DFT results

At the a dielectric-dependent hybrid+SOC level, the junction between BaZrO3 and Ba0.5Ca0.5Zr0.25Hf0.75O3, (001) orientation, at the in-plane lattice constant of BaZrO3 (remark: this method failed a lab check: barrier for electrons) shows a CBM of Ba0.5Ca0.5Zr0.25Hf0.75O3 relative to BaZrO3 of 0.508 eV.

At the HSE06+SOC level, the junction between AlP and InAlP (In content 18.75%), (001) orientation, at the in-plane lattice constant of GaP shows a CBM of In0.1875Al0.8125P relative to AlP of 0.0678 eV, a VBM of AlP relative to In0.1875Al0.8125P of -0.200 eV, a computed band gap of AlP of 2.20 eV and a computed band gap of In0.1875Al0.8125P of 2.07 eV.

At the a dielectric-dependent hybrid+SOC level, the junction between β-Ga2O3 and β-AlIn0.25Ga0.75O3, (−201) orientation, at the in-plane lattice constant of β-AlIn0.25Ga0.75O3 shows a CBM of β-AlIn0.25Ga0.75O3 relative to β-Ga2O3 of 0.644 eV, a computed band gap of β-Ga2O3 of 5.10 eV and a computed band gap of β-AlIn0.25Ga0.75O3 of 5.77 eV.

According to HSE06+SOC, the junction between GaAs and InAlP (In content 56.25%), (001) orientation, at the in-plane lattice constant of GaAs has a CBM of In0.5625Al0.4375P relative to GaAs of 0.217 eV, a VBM of GaAs relative to In0.5625Al0.4375P of 0.682 eV, a computed band gap of GaAs of 1.30 eV and a computed band gap of In0.5625Al0.4375P of 2.20 eV.

According to HSE06+SOC, GaAs/In0.3125Al0.25Ga0.4375As0.0625P0.9375 on In0.3125Al0.25Ga0.4375As0.0625P0.9375(001) has a CBM of In0.3125Al0.25Ga0.4375As0.0625P0.9375 relative to GaAs of 0.174 eV, a VBM of GaAs relative to In0.3125Al0.25Ga0.4375As0.0625P0.9375 of 0.608 eV, a computed band gap of GaAs of 1.36 eV and a computed band gap of In0.3125Al0.25Ga0.4375As0.0625P0.9375 of 2.14 eV.

At the HSE06+SOC level, the junction between SiGe (Ge content 31.25%) and SiGe (Ge content 34.375%), (001) orientation, at the in-plane lattice constant of Si shows a CBM of Si0.65625Ge0.34375 relative to Si0.6875Ge0.3125 of 0.0126 eV, a VBM of Si0.6875Ge0.3125 relative to Si0.65625Ge0.34375 of -0.0328 eV, a computed band gap of Si0.6875Ge0.3125 of 0.896 eV and a computed band gap of Si0.65625Ge0.34375 of 0.875 eV.

At the HSE06+SOC level, In0.3125Ga0.6875Sb/In0.9375Al0.0625As on GaSb(001) shows a CBM of In0.9375Al0.0625As relative to In0.3125Ga0.6875Sb of -0.715 eV, a VBM of In0.3125Ga0.6875Sb relative to In0.9375Al0.0625As of 0.722 eV, a computed band gap of In0.3125Ga0.6875Sb of 0.351 eV and a computed band gap of In0.9375Al0.0625As of 0.359 eV.

According to HSE06+SOC, the junction between InPSb (Sb content 56.25%) and In0.375Ga0.625As0.3125Sb0.6875, (001) orientation, at the in-plane lattice constant of GaSb has a CBM of In0.375Ga0.625As0.3125Sb0.6875 relative to InP0.4375Sb0.5625 of 0.0182 eV, a VBM of InP0.4375Sb0.5625 relative to In0.375Ga0.625As0.3125Sb0.6875 of -0.0854 eV, a computed band gap of InP0.4375Sb0.5625 of 0.376 eV and a computed band gap of In0.375Ga0.625As0.3125Sb0.6875 of 0.308 eV.

At the HSE06+SOC level, the junction between SiGe (Ge content 65.625%) and SiGe (Ge content 53.125%), (001) orientation, at the in-plane lattice constant of Si0.25Ge0.75 shows a CBM of Si0.46875Ge0.53125 relative to Si0.34375Ge0.65625 of -0.129 eV, a VBM of Si0.34375Ge0.65625 relative to Si0.46875Ge0.53125 of 0.0797 eV, a computed band gap of Si0.34375Ge0.65625 of 0.886 eV and a computed band gap of Si0.46875Ge0.53125 of 0.836 eV.

According to HSE06+SOC, Al0.8125Ga0.1875N/Al0.5625Ga0.4375N on AlN(0001) has a CBM of Al0.5625Ga0.4375N relative to Al0.8125Ga0.1875N of -0.370 eV, a computed band gap of Al0.8125Ga0.1875N of 5.18 eV and a computed band gap of Al0.5625Ga0.4375N of 4.54 eV.

According to HSE06+SOC, the junction between SiGe (Ge content 87.5%) and SiGe (Ge content 56.25%), (001) orientation, at the in-plane lattice constant of Si has a CBM of Si0.4375Ge0.5625 relative to Si0.125Ge0.875 of -0.132 eV, a VBM of Si0.125Ge0.875 relative to Si0.4375Ge0.5625 of 0.331 eV, a computed band gap of Si0.125Ge0.875 of 0.534 eV and a computed band gap of Si0.4375Ge0.5625 of 0.733 eV.

According to HSE06+SOC, Al0.375Ga0.625As/Al0.375Ga0.625As0.6875P0.3125 on AlAs(001) has a CBM of Al0.375Ga0.625As0.6875P0.3125 relative to Al0.375Ga0.625As of -0.0179 eV, a VBM of Al0.375Ga0.625As relative to Al0.375Ga0.625As0.6875P0.3125 of 0.0797 eV, a computed band gap of Al0.375Ga0.625As of 1.79 eV and a computed band gap of Al0.375Ga0.625As0.6875P0.3125 of 1.85 eV.